Calculated properties

formula & functional & result \\
\hline
trigonal Sb$_{2}$Te(0001) on top of trigonal SrZn$_{2}$As$_{2}$(0001) & r2SCAN+rVV10 & shortest distance across the interface 2.75 Å; interfacial dipole energy -0.565 eV \\
rhombohedral Cs$_{2}$O(0001)/trigonal HfSe$_{2}$(0001) & r2SCAN+rVV10 with HSE06 band edges & hole barrier from Cs$_{2}$O into HfSe$_{2}$ 0.258 eV; electron barrier from HfSe$_{2}$ into Cs$_{2}$O 1.53 eV \\